| Compound | Space group | Method | Calculated direct gap Eg,dir [eV] |
|---|---|---|---|
| AgSbS | Pnma | HSE06 | 0.901 |
| Pb2Sb2S3Po2 | P-3m1, no. 164 | HISS | 0.487 |